compound & symmetry & system & functional & remark & result \\
\hline
amorphous indium gallium zinc oxide with an atomic ratio of In:Ga:Zn = 3:2:1 & - & O atom (bonded to 2 In and 2 Zn; 3.45 Å from the defect) at an O vacancy (charge 0; the missing O was bonded to 2 In, 1 Ga and 1 Zn; nearest metals Zn at 1.7 Å, Ga at 1.7 Å, In at 2.6 Å, In at 3.0 Å and In at 3.7 Å) & DFT (r2SCAN) & not checked against measurements; a learned potential made the glass; with the core hole its sign may differ & initial-state O 1s core-level binding energy shift relative to the O average in the defect-free film 0.22 eV; initial-state contribution to the O 1s binding energy shift, referenced to the same atom with no defect present -0.14 eV \\
oxygen-doped wurtzite Al$_{0.75}$Sc$_{0.25}$N (6.25% of the anion sites) with 2.08% compensating cation vacancies & - & (0001) film at +3% biaxial strain, one quasi-random Al35Sc12N45O3 cell & DFT (LDA) & not checked against measurements & a 3.299 Å; cell length c 4.760 Å \\
amorphous In2O3 & - & In atom (neighbours O at 2.10, 2.25, 2.25, 2.26, 2.27 and 2.28 Å; nearest metal In at 3.19 Å), defect-free, quenched sample 3 & LAK ΔSCF on r2SCAN geometries & not checked against measurements; a learned potential made the glass & In 3d chemical shift in binding energy, referenced to the average of all In sites in the defect-free film 0.16 eV \\
two-atom system of uncharged Rh and Pt in free space & - & lowest electronic state found, relative to the separate atoms & scalar-relativistic MP2 & not checked against measurements; lacks spin-orbit coupling, which matters here & E$_{int}$ at R = 1.1 Å 155.5 eV; E$_{int}$ at R = 1.2 Å 96.14 eV; E$_{int}$ at R = 1.3 Å 59.62 eV; E$_{int}$ at R = 1.4 Å 35.52 eV; E$_{int}$ at R = 1.5 Å 20.25 eV; E$_{int}$ at R = 1.6 Å 10.66 eV \\
CH$_3$I* → CH$_3$* + I* on the Si-terminated Mo$_3$Si(110) surface & - & - & harmonic transition-state theory on r2SCAN+rVV10//rev-vdW-DF2 & the same calculation in rev-vdW-DF2 missed its lab check on barriers & log10 of the forward rate constant in s⁻¹ at 200 °C 3.9; log10 of the forward rate constant in s⁻¹ at 300 °C 5.4; log10 of the forward rate constant in s⁻¹ at 400 °C 6.5; log10(k$_{rev}$/s⁻¹) at 300 °C, per site at unit coverages -5.6; log10 of the reaction probability per incident gas molecule at 300 °C -3.3 \\
uncovered (111) face of CoSi$_2$ with a terminal silicon–cobalt–silicon trilayer & - & C atom (bonded to 2 H, N and C; one of 2 alike) of intact adsorbed HNEt2, coverage 0.91 per nm² & PBEsol ΔSCF on r2SCAN+rVV10 geometries & not checked against measurements & core-level C 1s binding-energy shift (relative to C bonded to 2 H, N and C in gaseous HNEt2, after adding the adsorbate-free surface's work function) -0.13 eV \\
gaseous HfCpCl3⁺ & - & doublet, cation of: trichloro(cyclopentadienyl)hafnium & ωB97X-D3(BJ) & - & lowest integrated spin density on a single Cl atom (Hirshfeld partitioning) 0.01; highest Hirshfeld spin population among the chlorine atoms 0.09 \\
reaction Ir(EtCp)* + O* → Ir* + cyclo[C(CH2CH3)(O)CHCHCHCH]* on Ir(211) & - & - & harmonic transition-state theory on r2SCAN+rVV10//rev-vdW-DF2 & the same calculation in rev-vdW-DF2 missed its lab check on barriers; the saddle is only one stage's, and another may be higher; DFT didn't follow the whole path & common logarithm of the rate constant of the forward reaction in s⁻¹ per site, at 200 °C and unit coverages -19.4; common logarithm of the rate constant of the forward reaction in s⁻¹ per site, at 300 °C and unit coverages -13.9; common logarithm of the rate constant of the forward reaction in s⁻¹ per site, at 400 °C and unit coverages -10.1; log10(k$_{rev}$/s⁻¹) at 300 °C, per site at unit coverages -3.7 \\
hydroxylated m-ZrO$_2$($\bar{1}$11) at a bridging OH coverage of 4.5 nm⁻² & - & C atom (bonded to H, N and C; one of 2 alike) of intact adsorbed pyridine, coverage 0.75 per nm² & PBEsol ΔSCF on r2SCAN+rVV10 geometries & its lab check passed, but had no case like this & C 1s core-level binding energy (CLBE, from the surface's pre-adsorption vacuum level, aligned to one measured peak) 290.71 eV \\
clean (110) facet of Mo & - & reaction BuPO3H2 → PC4H11O2* + O* (BuPO3H2 = butylphosphonic acid), 1.12 nm² cell, gas at 10 Pa & transition-state theory on r2SCAN+rVV10 & this method missed its lab check on sticking probabilities; with estimated vibrations & log10(net TOF / s⁻¹) at 150 °C, without competing reactions 3.3; log10(net TOF / s⁻¹) at 250 °C, without competing reactions 4.2; log10(net TOF / s⁻¹) at 350 °C, without competing reactions 4.3; log10(net TOF / s⁻¹) at 450 °C, without competing reactions 4.2 \\
single N-for-O substitution in an amorphous oxide with cation composition In:Ga:Zn = 1:1:4 & - & at an O site originally bonded to Ga at 1.84 Å, Ga at 1.88 Å, Zn at 2.02 Å, Zn at 2.25 Å, Fermi level at the conduction band minimum, against ½N2 and ½O2 & DFT (r2SCAN) & a learned potential made the glass; not checked against measurements, and a related check on crystals missed; one site in one model; includes a lasting rearrangement of the glass & E$_f$ (q = -1) 3.95 eV \\
TaN & P$\bar{6}$2m & V_N–F complex & DFT (r2SCAN) & not checked against measurements & log10 of the vacancy concentration per host atom required to trap 50% of the F at 100 °C -3.8; log10 of the vacancy concentration per host atom required to trap 50% of the F at 400 °C -2.6; log10 of the vacancy concentration per host atom required to trap 50% of the F at 800 °C -2.0 \\